compound & space group & theory & remark & bulk resistivity at room temperature [μΩ cm] \\
\hline
orthorhombic W$_{2}$Ru$_{3}$Al$_{3}$ intermetallic & Amm2 & DFT (r2SCAN) & doubtful & 113.8 \\
tetragonal ruthenium nickel silicide (RuNiSi$_{2}$) & P4mm & DFT (r2SCAN) & - & 48.7 \\
hexagonal BaZnCu intermetallic & P-6m2 & DFT (r2SCAN) & - & 25.1 \\
tetragonal strontium platinum aluminum silicide (SrPtAl$_{2}$Si) & I4mm & DFT (r2SCAN) & - & 16.7 \\
tetragonal ruthenium cobalt nickel silicide (RuCoNi$_{2}$Si$_{8}$) & P4/mmm & DFT (r2SCAN) & - & 19.2 \\
tetragonal MgPtCu$_{2}$ intermetallic & P4/mmm & DFT (PBEsol) & - & 4.0 \\
hexagonal tantalum tungsten vanadium phosphide (TaW$_{2}$VP$_{4}$) & P-6m2 & DFT (PBEsol) & - & 15.8 \\
Zr4CN2O & P2/m & DFT (PBEsol) & - & 17.6 \\